| Crystal | System | Method | Remark | Result |
|---|---|---|---|---|
| As vacancy near the interface of Al2O3 on cation-terminated In0.5Ga0.5As(001) | 4.8 Å into the In0.5Ga0.5As from interface 2, the lower cation-terminated (001) face of In0.5Ga0.5As against Al2O3, at a site bonded to 2 Ga + 2 In, Fermi level at the VBM of In0.5Ga0.5As, against grey As | r²SCAN | one site in one model; not checked against measurements | formation energy of the +3 charge state 3.22 eV; formation energy of the +2 charge state 3.11 eV; formation energy of the +1 charge state 2.44 eV; formation energy of the 0 charge state 2.91 eV; formation energy of the -1 charge state 3.21 eV |
| amorphous SiO2 with 4.1 OH per nm² | hexafluoroacetylacetone (enol) adsorbed, 1.45 nm² cell, gas at 10 Pa | transition-state theory on rev-vdW-DF2//r2SCAN+rVV10 | not checked against measurements; one patch of a glass that a learned potential made; the slab has a lower form | lg θeq for molecular adsorption at 250 °C, with no reactions considered -7.5 |
| tetragonal (P42/nmc) ZrO2 with S on 3.12% of the anion sites | stress-free, Zr32O62S2 cell | LDA | not checked against measurements; the tetragonal cell is distorted, and is tetragonal only on average | shortest axis of the pseudocubic unit cell 5.076 angstrom; intermediate pseudocubic lattice parameter 5.091 angstrom; longest pseudocubic lattice constant 5.179 angstrom |
| polar orthorhombic (Pca21) HfO2 | (011) film at -2% biaxial strain, uniform polarization reversal through the tetragonal structure | GGA-PBEsol | not checked against measurements | polarization switching barrier 70.6 meV per formula unit; switched charge density along c divided by two (Ps) 58.4 μC/cm2 |
| the reaction CCHC(C)O* → CCC(C)O* + H* on Mo(321) | - | harmonic transition-state theory on optB88-vdW//rev-vdW-DF2 | the same calculation in rev-vdW-DF2 missed its lab check on barriers | base-10 logarithm of the forward reaction rate constant in s⁻¹ at 200 °C 4.6; base-10 logarithm of the forward reaction rate constant in s⁻¹ at 300 °C 6.1; base-10 logarithm of the forward reaction rate constant in s⁻¹ at 400 °C 7.2; log10(k_rev/s⁻¹) at 300 °C, per site at unit coverages 5.3 |
| aqueous cleavage of the Al-N bond of Al(OH)2(H2O)-NHAl(OH)2(H2O) (a cluster model of AlN) by H2O2 (keeping its O-O bond) | explicit solvation by 3 further H2O, 1 mol dm⁻³ etchant, mechanism in which the metal first coordinates the new ligand | r2SCAN-D4/SMD//B3LYP-D4 | this method missed its lab check; includes the metal's uptake of water; the metal may hold too few waters; forms with a further bridge, which can be much lower, were left out | Gibbs free energy change from the separated reactants to the product complex at 25 °C -37.7 kJ mol⁻¹ |
| low-density a-InGaZnO4 model with ρ = 4.75 g·cm⁻³ | O atom (bonded to 1 In and 2 Zn; 2.23 Å from the defect) at an O vacancy holding one H (charge -1; as H on metal; the missing O was bonded to 1 Ga and 3 Zn; nearest metals Ga at 1.7 Å, Zn at 1.8 Å, Zn at 2.1 Å, Ga at 3.7 Å and In at 3.7 Å) | HSE06 on r2SCAN geometries | such values missed their lab check; a learned potential made the glass; it may ionize in a larger cell; metals trap two of the electrons, and in HSE06 such forms are almost never as stable as charge +1 | NQCC C_Q for ¹⁷O -3.12 MHz |
| (In, Nb) co-doped monoclinic HfO2 (P21/c) with 3.12% In and 3.12% Nb on the cation sites | 0 GPa, Hf30InNbO64 quasirandom supercell, single configuration | r2SCAN+rVV10 | - | effective coordination number of O 3.4; mean O bond length 2.125 angstrom |
| ZrO2:Ga,F (antipolar Pbca, Ga = 3.12% of cations, F = 1.56% of anions) | 0 GPa, Zr31GaO63F quasirandom supercell, single configuration | r2SCAN+rVV10 | - | average Bader charge per Ga atom 2.02 e; average Bader charge per Zr atom 2.69 e; average Bader charge per O atom -1.34 e; average Bader charge per F atom -0.81 e |
| Ge | Bi–vacancy pair (E center) (Vac_Ge–Bi_Ge), total magnetic moment 1 μB for q = 0 and 2 μB for q = -1 | HISS + one-dimensional multiphonon theory with HSE06 coupling | the spin is unsure; from an extrapolated curve; other routes probably dominate; such values missed their lab check badly, and real capture can be far faster | direct multiphonon electron capture cross-section at 300 K, charge state 0 1.2e-24 cm² |
| reaction Ti(N(CH3)2)2Cl2* + H* → Ti(N(CH3)2)2Cl* + HCl* on Al-terminated γ-TiAl(110) | - | rev-vdW-DF2 | this method puts whole depositions too far uphill | reaction energy relative to isolated adsorbed species, without coadsorbate interactions 1.91 eV |
| gas-phase dissociative ionization e⁻ + TaCpCl4 → TaCl4⁺ + Cp + 2 e⁻ | - | r2SCAN-D4//ωB97X-D3(BJ) | not checked against measurements | 0 K thermochemical threshold energy 9.76 eV |
| GaN | B in an interstitial position, net charge +3 e | r²SCAN | - | smallest eigenvalue of the on-site force-constant matrix of B 16.0 eV/Å²; on-site IFC of B (intermediate axis) 32.3 eV/Å²; B self-force constant along the stiffest principal axis 32.3 eV/Å² |
| the 180° domain wall on (21-30) in wurtzite MgSe | an IDB* with a kink every 2½ cells, whose step moves those kinks, at +3% biaxial strain across the polar axis | r2SCAN+rVV10 | not checked against measurements; small changes of the gap are unreliable | calculated E_gap (of a single domain, on the supercell's k-mesh) 3.0 eV; calculated E_gap (with the walls, on the supercell's k-mesh) 2.9 eV; VBM shift relative to a single domain 0.04 eV; conduction band offset relative to a single domain 0.00 eV |
| clean GaAs(001) with the β2(2×4) reconstruction | reaction AsH3(g) → AsH2* + H* (dissociative adsorption) at the two atoms of one dimer (bare As and bare As), top-dimer site, 2.55 nm² simulation cell | r2SCAN+rVV10 | not checked against measurements; the adsorbed state is at another site | energy of adsorption before reaction, with negative values for bound states -0.68 eV |
| reaction Rh(cod)(Cp)* → Rh(cyclo[CH2CH2CHCHCH2CHCHCH])(Cp)* + H* on Rh(211) | cod: 1,5-cyclooctadiene | RPBE//rev-vdW-DF2 | the reactant is unbound in this method, so this means little | reaction barrier measured from the adsorbed reactant 0.53 eV |